| Compound | Space group | System | Method | Work function φ [eV] |
|---|---|---|---|---|
| Ho2Ir2Si | C2/c | (101) surface | r²SCAN | 3.71 |